Formula & System & Method & Remark & Result \\
\hline
zinc blende GaN with O on 6.25% of the anion sites and compensating vacancies on 2.08% of the cation sites & stress-free, Ga47N45O3 cell & r²SCAN & not checked against measurements & lattice parameter a 4.497 Å \\
amorphous InGaZnO4 & Zn atom (bonded to 4 O; 3.27 Å from the defect) at interstitial H (charge +1; as a hydroxyl; nearest metals In at 2.6 Å, Ga at 2.7 Å, Zn at 2.7 Å, Zn at 2.8 Å and Ga at 3.0 Å) & r²SCAN & not checked against measurements; a learned potential made the glass; without the cell's charged background, about 0.2 eV higher per unit of positive charge; with the core hole its sign may differ & Zn 1s binding energy shift without final-state effects, relative to the Zn average in the defect-free film 0.00 eV; change in the atom's initial-state Zn 1s binding energy on introducing the defect 0.07 eV \\
amorphous SiO₂ surface at a coverage of 4.1 OH per nm² & C atom (in a molecule with no bond to the surface; bonded to O and Co; one of 2 alike) of intact adsorbed CoCp(CO)2, coverage 0.69 per nm² & HSE06 ΔSCF on r2SCAN+rVV10 geometries & not checked against measurements; one small patch, and a learned potential made the glass; the surface is metastable, as it has a lower form & core-level C 1s binding-energy shift (relative to C bonded to O and Co in gaseous CoCp(CO)2) -0.26 eV \\
gaseous ZrCl3(NH2) & name: amidotrichlorozirconium & ωB97M-V without VV10//ωB97X-D3(BJ) & - & electric dipole moment 2.77 D \\